When a (100) film of Ca2Ni2Ge (about 9 Å thick (on the ordered crystal's own axes), with Ba for the outermost Ca) is calculated with PBEsol, the density of electronic states g(E) within roughly 0.2 eV on either side of the Fermi level is 0.661 states/eV per atom.
When ordered SiS0.5Se1.5 [C2/m] is calculated with r²SCAN+D3(BJ), the me* is 0.77 m₀.
When the Pd2Pt3Fe4 (001) surface [C2/m] (15.3 Å slab) is calculated with r²SCAN+rVV10, the surface energy σ is 2.46 J m-2.
When a substitutional P impurity at the Te site in SnZnCu2Se3Te [Cm] (1 in every 4 substituted) is calculated with r²SCAN+rVV10 (remark: doubtful: it includes the strain energy of another functional's geometry), the ΔE_sub is 0.41 eV.